First-principles data

| Compound | Space group | System | Method | Te–neighbour distance averaged over the 6 closest atoms [Å] | Se–neighbour distance averaged over the 6 closest atoms [Å] |
|---|---|---|---|---|---|
| Pb2Sn2S2TeSe | Pc, no. 7 | 2/2 superlattice | PBEsol | 3.128 | 3.035 |